hydroxylated α-cristobalite SiO2(101) with 4.9 single silanols per nm², reaction O-Hf(NEtMe)3* + glycol → O-Hf(NEtMe)2(OCH2CH2OH)* + HNEtMe (co-reactant's ligand exchange; following O-H* + Hf(NEtMe)4 → O-Hf(NEtMe)3* + HNEtMe; the grafted Hf is bonded to one O and one OH of the surface), surface cell area 1.63 nm² | transition-state theory on r2SCAN+rVV10 (remark: this method missed its lab check on barriers) | common logarithm of the rate constant in s⁻¹ for the adsorbed reactant to cross the barrier at 100 °C: 11.2 | common logarithm of the rate constant in s⁻¹ for the adsorbed reactant to cross the barrier at 200 °C: 11.4 | common logarithm of the rate constant in s⁻¹ for the adsorbed reactant to cross the barrier at 300 °C: 11.6 | common logarithm of the rate constant in s⁻¹ for the adsorbed reactant to cross the barrier at 400 °C: 11.7
Si(111) surface with each topmost Si atom bonded to one H atom, etch step (*Si)SiHCl2 → *SiH + SiCl2(g) (SiCl2 leaving), 1.15 nm² supercell | transition-state theory on rev-vdW-DF2//r2SCAN+rVV10 (remark: r2SCAN+rVV10 missed its lab check on barriers) | log₁₀[k(25 °C)/s⁻¹] for the barrier-crossing step: -17.0 | log₁₀[k(250 °C)/s⁻¹] for the barrier-crossing step: -4.1 | log₁₀[k(600 °C)/s⁻¹] for the barrier-crossing step: 2.7
H-covered Si(110), reaction H* + H* → H2(g) (recombinative desorption) at two bonded surface atoms (Ge-H and Ge-H), 1.25 nm² cell | transition-state theory on r2SCAN+rVV10 (remark: this method missed its lab check on barriers; a higher saddle may lie on the way; other bonds change too; the surface rearranged as it relaxed) | base-10 logarithm of the barrier-crossing rate constant in s⁻¹ at 400 °C: -4.3 | base-10 logarithm of the barrier-crossing rate constant in s⁻¹ at 600 °C: -0.1 | base-10 logarithm of the barrier-crossing rate constant in s⁻¹ at 800 °C: 2.5 | base-10 logarithm of the barrier-crossing rate constant in s⁻¹ at 1000 °C: 4.3